Computed values

HSE06 gives BiSF in P63mc, hexagonal a cell parameter a of 4.012 angstrom, a unit-cell parameter c of 9.546 angstrom, a density of 6.490 g/cm3, an average nearest-neighbor distance of 2.548 angstrom and a separation of the closest pair of atoms of 2.457 angstrom.
GGA-PBEsol predicts that AlZr3CN in P-3m1, trigonal has a cell parameter a of 3.270 angstrom and a unit-cell parameter c of 19.61 angstrom.
GGA-PBEsol predicts that BiLaO3 in P21/c, monoclinic has a cell parameter a of 6.964 angstrom, a unit-cell edge length b of 6.327 angstrom, a unit-cell parameter c of 7.711 angstrom, a density of 7.838 g/cm3, an average nearest-neighbor distance of 2.247 angstrom and an angle between the a and c axes of the conventional cell of 99.08 deg.
r²SCAN predicts that In-site Cd (CdIn) (4-fold site) in a sheet of In2ZnS4 (1 in 8) has a cell parameter a of 3.856 angstrom, a thickness between the outermost atoms of 9.506 angstrom, a mean dopant-site bond length (CN = 4) of 2.508 angstrom and a relative change in area per atom of -1.492 %.
r²SCAN predicts that B2 OsSi has a cell parameter a of 2.936 angstrom. In experiments on it, a = 2.963 Å (CsCl type).
r²SCAN gives V substituting for Se in MgSeO4 in I-4 (1 in 8) a cell parameter a of 5.386 angstrom, a unit-cell parameter c of 7.845 angstrom, a mean dopant-site bond length (CN = 4) of 1.700 angstrom and a per-atom volume change ΔV/V_0 of 2.449 %.
r²SCAN gives Ni substituting for Cu in BaCuSi2P3 in P21/m (1 in 6) a cell parameter a of 4.513 angstrom, a unit-cell edge length b of 10.20 angstrom, a unit-cell parameter c of 6.943 angstrom and a per-atom volume change ΔV/V_0 of -1.277 %.
r²SCAN gives Ga7As2Sb5 in I-4m2 a cell parameter a of 4.248 angstrom and a unit-cell parameter c of 41.92 angstrom.
r²SCAN gives Si-site B (BSi) in ordered ZnGe0.5Si0.5P2 in I-4, tetragonal (1 in 4) a cell parameter a of 5.356 angstrom, a unit-cell parameter c of 10.52 angstrom, a mean dopant-site bond length (CN = 4) of 2.029 angstrom and a per-atom volume change ΔV/V_0 of -2.650 %.
r²SCAN predicts that Ni-site Cu (CuNi) (12-fold site) in Ni12Zr in C2/m, monoclinic (1 in 24) has a cell parameter a of 9.275 angstrom, a unit-cell edge length b of 8.021 angstrom, a unit-cell parameter c of 4.634 angstrom, a mean dopant-site bond length (CN = 12) of 2.542 angstrom and a per-atom volume change ΔV/V_0 of 0.338 %.
HSE06 predicts that MgKAsO4 in C2, monoclinic has a cell parameter a of 5.591 angstrom, a unit-cell parameter c of 7.957 angstrom, a density of 2.701 g/cm3, an average nearest-neighbor distance of 1.875 angstrom and a mean separation ⟨d⟩ between magnesium and its 4 closest neighbors of 1.946 angstrom.
r²SCAN gives Ta4CuTe4Se4 in F-43m a cell parameter a of 10.86 angstrom.
GGA-PBEsol predicts that Fe-site Ni (NiFe) in IrFeTi2 in Fm-3m, cubic (1 in 8) has a cell parameter a of 6.035 angstrom, a mean dopant-site bond length (CN = 8) of 2.624 angstrom and a per-atom volume change ΔV/V_0 of 0.141 %.
r²SCAN predicts that Zr-site Nb (NbZr) in MoZrSi4C6 in Pmm2, orthorhombic (1 in 4) has a cell parameter a of 3.150 angstrom, a unit-cell edge length b of 3.182 angstrom, a unit-cell parameter c of 13.91 angstrom, a mean dopant-site bond length (CN = 4) of 2.112 angstrom and a per-atom volume change ΔV/V_0 of -0.604 %.
GGA-PBEsol gives Pt2Nd in Fd-3m, cubic a cell parameter a of 7.661 angstrom. Experimentally, it has a = 7.694 Å (C15 Cu2Mg type).
r²SCAN gives Sn-site Bi (BiSn) in SnCdNa2Br6 in R3, rhombohedral (1 in 4) a cell parameter a of 7.320 angstrom, a unit-cell parameter c of 20.09 angstrom, a mean dopant-site bond length (CN = 6) of 2.934 angstrom and a per-atom volume change ΔV/V_0 of 0.933 %.
r²SCAN predicts that Rh3MnSc2 in Cmmm, orthorhombic has a cell parameter a of 4.415 angstrom, a unit-cell edge length b of 13.29 angstrom, a unit-cell parameter c of 3.200 angstrom, a density of 8.025 g/cm3, an average nearest-neighbor distance of 2.698 angstrom and a separation of the closest pair of atoms of 2.679 angstrom.
GGA-PBEsol predicts that InCo in P6/mmm, hexagonal has a cell parameter a of 5.170 angstrom and a unit-cell parameter c of 4.339 angstrom.
r²SCAN gives Nb-site Ta (TaNb) in Al5Rh4Nb in P4/mmm, tetragonal (1 in 4) a cell parameter a of 2.957 angstrom, a unit-cell parameter c of 15.88 angstrom, a mean dopant-site bond length (CN = 12) of 2.890 angstrom and a per-atom volume change ΔV/V_0 of -0.041 %.
r²SCAN predicts that Rb-site Ba (BaRb) in AgRbCsSb in P21/m, monoclinic (1 in 8) has a cell parameter a of 6.635 angstrom, a unit-cell edge length b of 6.613 angstrom, a unit-cell parameter c of 7.592 angstrom, a mean dopant-site bond length (CN = 15) of 4.156 angstrom and a per-atom volume change ΔV/V_0 of -0.763 %.
r²SCAN predicts that BiYLaTe in R3m, rhombohedral has a cell parameter a of 4.535 angstrom and a unit-cell parameter c of 22.21 angstrom.
GGA-PBEsol gives O-site N (NO) (next to 3 Mg and 1 Ti) in inverse spinel TiMg2O4 in Imma, orthorhombic (1 in 16) a cell parameter a of 5.916 angstrom, a unit-cell edge length b of 5.996 angstrom, a unit-cell parameter c of 8.536 angstrom, a mean dopant-site bond length (CN = 4) of 2.074 angstrom and a per-atom volume change ΔV/V_0 of 1.017 %.
r²SCAN gives Al2NiPd3Zr2 in P3m1, trigonal a cell parameter a of 4.231 angstrom, a unit-cell parameter c of 8.492 angstrom, a density of 7.749 g/cm3, an average nearest-neighbor distance of 2.596 angstrom and a separation of the closest pair of atoms of 2.512 angstrom.
r²SCAN gives Zr2Si in I4/mcm, tetragonal a cell parameter a of 6.628 angstrom and a unit-cell parameter c of 5.299 angstrom. When Zr2Si (I4/mcm) is measured, a = 6.612 Å (tetragonal).